RaBaH4 in Pmc21, orthorhombic, element: H, temperature: 600, vacancies: 2 | PET-MAD corrected by rev-vdW-DF2, by classical dynamics (remark: the mean slope of a curved Arrhenius plot) | activation energy of hydrogen self-diffusion with 2% vacancies on the hydrogen sublattice from molecular dynamics with a DFT-corrected interatomic potential: 0.36 eV
CsSrH3 in Pm-3m, element: H, temperature: 600, vacancies: 2 | PET-MAD corrected by r²SCAN, by classical dynamics | activation energy of hydrogen self-diffusion with 2% vacancies on the hydrogen sublattice from molecular dynamics with a DFT-corrected interatomic potential: 0.38 eV